First-principles data

At the r²SCAN level, a Ga atom (neighbours O at 1.87, 1.92, 1.98, 1.99 and 2.06 Å; nearest metal In at 3.00 Å; 4.92 Å from the defect) at an O vacancy (charge +1; the missing O was bonded to 1 In, 1 Ga and 2 Zn; nearest metals Ga at 1.8 Å, In at 2.1 Å, Zn at 2.3 Å, Zn at 2.5 Å and In at 3.6 Å) in a-InGaZnO₄ (cooling rate 270 K/ps) (remark: not checked against measurements; a learned potential made the glass; this method's Ga and In couplings were 30 to 70% too small in two measured radicals; the isotropic part lacks core polarization; this form is never the stable one in HSE06) shows an isotropic ⁶⁹Ga hyperfine coupling of 81.2 MHz, a principal ⁶⁹Ga hyperfine value (smallest in size) of 78.4 MHz, a principal ⁶⁹Ga hyperfine value (middle in size) of 78.6 MHz and a principal ⁶⁹Ga hyperfine value (largest in size) of 86.7 MHz.
At the CCSD(T)//ωB97X-D3(BJ) level, the reaction CH₂FI(g) → CH₂I(g) + F(g) (remark: not checked against measurements) shows a bond dissociation energy at 0 K of 4.56 eV.
According to transition-state theory on optB88-vdW//r2SCAN+rVV10, the reaction MoO2Cl2 → MoO2Cl2* (between the inhibitors) at a full inhibitor layer of pyridine (bound by pyridine → C5H4N* + H*; 3.8 per nm²) on clean C54-TiSi₂(001) (supercell area 1.57 nm², p_gas = 10 Pa) (remark: not checked against measurements; a lower path may exist; from a constrained structure, not a true saddle; the adsorbed precursor is ionized, so this holds only at about one per cell; the slab has a lower form; the top may be a constrained point on the way into the layer; with estimated vibrations) has a log10 of the rate constant of the reaction from the adsorbed state in s⁻¹ (400 °C) of 9.7.
At the RPBE on rescaled r2SCAN geometries level, interstitial C in TaN (space group P-6m2) (another low site, C takes a site of N and pushes that atom out, C next to 1 N, host N displaced off the lattice sites, 0.61 Å from the nearest ideal N site) (remark: not checked against measurements) shows a relative energy (above r2SCAN's most stable site, which has C next to 1 N, host N displaced off the lattice sites; without zero-point energy) of 0.06 eV.